Calculated properties

| compound | case | theory | remark | result |
|---|---|---|---|---|
| a-In–Ga–Zn–O with cation ratio In:Ga:Zn = 3:2:1 | O atom (of a hydroxyl; neighbours In at 2.07 Å (which has 5 O), In at 2.14 Å (6 O); H at 0.976 Å; 0.98 Å from the defect) at interstitial H (charge +1; as a hydroxyl; nearest metals In at 2.6 Å, Ga at 2.6 Å, In at 2.8 Å, In at 3.1 Å and In at 3.1 Å), 1 eV broadening, energies calibrated against the measured ZnO peak | LAK with a full core hole on r²SCAN geometries | not checked against measurements; a learned potential made the glass; includes a lasting rearrangement of the glass | peak cross-section of the O K-edge absorption (1st of 3 peaks) 1.21 Mb; peak cross-section of the O K-edge absorption (2nd of 3 peaks) 1.20 Mb; peak cross-section of the O K-edge absorption (3rd of 3 peaks) 0.45 Mb |
| amorphous InGaZnO$_{4}$ cooled from the melt at 270 K/ps | O atom (neighbours Ga at 1.90 Å (which has 4 O), Ga at 1.91 Å (4 O), Zn at 2.11 Å (5 O), In at 2.27 Å (5 O)), non-defective cell, melt-quench realization 7, spectrum broadened by 1 eV, photon energies calibrated using the experimental ZnO peak | LAK with a full core hole on r²SCAN geometries | not checked against measurements; a learned potential made the glass | peak cross-section of the O K-edge absorption (1st of 3 peaks) 0.95 Mb; peak cross-section of the O K-edge absorption (2nd of 3 peaks) 1.00 Mb; peak cross-section of the O K-edge absorption (3rd of 3 peaks) 0.97 Mb |
| In-Zn-O in the amorphous phase (In:Zn at. ratio 2:1) | O atom (neighbours Zn at 2.17 Å (which has 5 O), In at 2.27 Å (5 O), In at 2.28 Å (5 O), In at 2.30 Å (5 O), In at 2.31 Å (6 O); 2.33 Å from the defect) at an O vacancy (charge 0; the missing O was bonded to 3 In; nearest metals In at 1.7 Å, In at 2.3 Å, In at 2.5 Å, In at 3.0 Å and In at 3.2 Å), 1 eV broadening, energies calibrated against the measured ZnO peak | r²SCAN with a full core hole | not checked against measurements; a learned potential made the glass; the structure isn't a minimum in HSE06 | peak cross-section of the O K-edge absorption (1st of 2 peaks) 0.94 Mb; peak cross-section of the O K-edge absorption (2nd of 2 peaks) 0.45 Mb |
| In-Ga-O in the amorphous phase (In:Ga at. ratio 1:2) | O atom (neighbours Ga at 1.82 Å (which has 4 O), Ga at 1.94 Å (5 O), Ga at 1.96 Å (5 O); 2.17 Å from the defect) at an O vacancy (charge +2; the missing O was bonded to 2 In and 1 Ga; nearest metals Ga at 2.1 Å, In at 2.2 Å, In at 2.4 Å, Ga at 2.9 Å and Ga at 3.4 Å), 1 eV broadening, energies calibrated against the measured ZnO peak | r²SCAN with half a core hole | not checked against measurements; a learned potential made the glass | peak cross-section of the O K-edge absorption (1st of 3 peaks) 1.25 Mb; peak cross-section of the O K-edge absorption (2nd of 3 peaks) 0.81 Mb; peak cross-section of the O K-edge absorption (3rd of 3 peaks) 0.47 Mb |
| Ga-Zn-O in the amorphous phase (Ga:Zn at. ratio 2:1) | O atom (neighbours Ga at 1.81 Å (which has 4 O), Zn at 1.93 Å (4 O), Zn at 1.93 Å (4 O)), non-defective cell, melt-quench realization 6, spectrum broadened by 1 eV, photon energies calibrated using the experimental ZnO peak | LAK with a full core hole on r²SCAN geometries | not checked against measurements; a learned potential made the glass | peak cross-section of the O K-edge absorption (the only peak) 1.08 Mb |
| Ga-Zn-O in the amorphous phase (Ga:Zn at. ratio 1:1) | O atom (of a hydroxyl; neighbours Ga at 1.87 Å (which has 4 O), Zn at 2.00 Å (4 O); H at 0.966 Å; 0.97 Å from the defect) at interstitial H (charge +1; as a hydroxyl; nearest metals Ga at 2.4 Å, Zn at 2.6 Å, Ga at 3.2 Å, Zn at 3.4 Å and Zn at 3.6 Å), 1 eV broadening, energies calibrated against the measured ZnO peak | LAK with a full core hole on r²SCAN geometries | not checked against measurements; a learned potential made the glass; includes a lasting rearrangement of the glass | peak cross-section of the O K-edge absorption (the only peak) 1.48 Mb |